Calculated properties

ordered Mg0.5Cd0.5Se0.75Te0.25 (Cm), neutral Cd-on-Mg antisite defect (CdMg) (site 1 of 2), calculated in a cell of 32 atoms by hybrid DFT (HSE06) -> average outward relaxation of the first-neighbor shell around the defect 0.062 angstrom, max. displacement of host atoms 0.070 angstrom